First-principles data

According to DFT-PBEsol, rhombohedral Ir3RhY2 in R-3m has a ΔHf of -0.78 eV/atom.

According to DFT-r2SCAN, La5Si2O12 in C2/m has a ΔHf of -3.31 eV/atom.

According to DFT-r2SCAN, orthorhombic As2PtSr in Cmcm has a ΔHf of -0.93 eV/atom.

At the SCAN+rVV10 level, monoclinic Al2As4Ba2Mg in C2/m (remark: doubtful: it includes the strain energy of another functional's geometry) shows a ΔHf of -0.95 eV/atom.

According to AM05, triclinic AgAu3Cs2Rb2S2Se2 in P1 (remark: doubtful: it includes the strain energy of another functional's geometry) has a ΔHf of -0.73 eV/atom.

At the DFT-PBEsol level, monoclinic AcLaTe4Tl2 in P2/m shows a ΔHf of -1.08 eV/atom.

According to r2SCAN+D3(BJ)-ATM, monoclinic BaGeO4Sr in P2_1/m has a ΔHf of -2.72 eV/atom.

At the PET-OMat-S (machine-learned potential) level, orthorhombic Ni4Ru in Immm shows a ΔHf of 0.07 eV/atom.

At the DFT-PBEsol level, Ti3Cr2N5 in Immm shows a ΔHf of -1.41 eV/atom.

According to DFT-PBEsol, Y2Ni2Sn in Immm has a ΔHf of -0.62 eV/atom.

At the DFT-r2SCAN level, Sr2SnO4 in Cmce shows a ΔHf of -2.64 eV/atom.

At the DFT-HSE06 level, monoclinic CaMg4O6Sr in C2 shows a ΔHf of -2.70 eV/atom.

At the PET-OMat-S (machine-learned potential) level, monoclinic Cd4SSeTe2 in Cm shows a ΔHf of -0.52 eV/atom.

At the DFT-PBEsol level, Ta3Zn2N in P4132 shows a ΔHf of -0.61 eV/atom.

At the DFT-PBEsol level, full-Heusler MgPd2Sb shows a ΔHf of -0.61 eV/atom.

At the MS2 level, monoclinic C3GeSi7Sn in Cm (remark: doubtful: it includes the strain energy of another functional's geometry) shows a ΔHf of 0.41 eV/atom.

According to DFT-HSE06, monoclinic Ba3Ga3Mn3PdPt2 in Cm (remark: doubtful: it includes the strain energy of another functional's geometry) has a ΔHf of -0.59 eV/atom.

According to DFT-r2SCAN, tetragonal F12In4MoNa2W in I4/mmm (remark: doubtful: a missing or small moment may come from starting with too little spin, or none) has a ΔHf of -2.20 eV/atom.

At the r2SCAN+D3(BJ)+SOC level, orthorhombic Hg2S3Zn in Cmc2_1 (remark: doubtful: it includes the strain energy of another functional's geometry) shows a ΔHf of -0.53 eV/atom.

According to WC, YZr3 in P63/mmc (remark: doubtful: it includes the strain energy of another functional's geometry) has a ΔHf of 0.06 eV/atom.

At the GAM level, tetragonal B2C2Sr in I4/mcm shows a ΔHf of -0.02 eV/atom.

According to PET-MAD-S 1.6 (machine-learned potential), rhombohedral AgRh2Sn4 in R-3m has a ΔHf of -0.30 eV/atom.

According to AM05, orthorhombic GeMoNb2Si in Pmc2_1 has a ΔHf of -0.51 eV/atom.

According to r2SCAN+SOC, TaAu5 in C2/m (remark: doubtful: it includes the strain energy of another functional's geometry) has a ΔHf of 0.00 eV/atom.

According to PET-MAD-S 1.6 (machine-learned potential), monoclinic BiGaSb2Te6 in Cm (remark: doubtful: it includes the strain energy of another functional's geometry) has a ΔHf of -0.20 eV/atom.

At the DFT-PBEsol level, Zr5Te6 in P-3m1 shows a ΔHf of -0.96 eV/atom.

At the rSCAN level, Ba3As2S8 in P-3m1 (remark: doubtful: it includes the strain energy of another functional's geometry) shows a ΔHf of -1.29 eV/atom.

At the LAK level, monoclinic ordered Hf0.25Zr0.75N in C2/m (remark: doubtful: it includes the strain energy of another functional's geometry) shows a ΔHf of -1.83 eV/atom.

At the DFT-PBEsol level, triclinic CdHg6Te8Zn in P1 shows a ΔHf of -0.20 eV/atom.

According to PET-OMat-S (machine-learned potential), orthorhombic CoNi4Pd2Pt2 in Imm2 has a ΔHf of -0.01 eV/atom.

According to DFT (LDA), Mg8Ag6AlGa in I4/mmm (remark: doubtful: it includes the strain energy of another functional's geometry) has a ΔHf of -0.20 eV/atom.

At the PBEsol+D3(BJ) level, monoclinic BiLaO4 in P2_1/c (remark: doubtful: it includes the strain energy of another functional's geometry) shows a ΔHf of -2.14 eV/atom.